DFT results

According to r2SCAN, Y3AlO (space group Pm-3m) has a modulus of rigidity (G) of 54 GPa and a Young's modulus (Y) of 136 GPa.
According to r2SCAN+rVV10, orthorhombic ZrNb₅InSb (space group Pmm2) has a modulus of rigidity (G) of 40 GPa.